Within HSE06, Te (space group P3121) (+2.4% [0001] uniaxial strain, lateral dimensions fixed) is found to have a mean nearest-neighbour distance of 2.801 Å, a shortest Te nearest-neighbour distance of 2.801 Å and a distance from tellurium to the furthest atom in its first coordination sphere of 2.801 Å.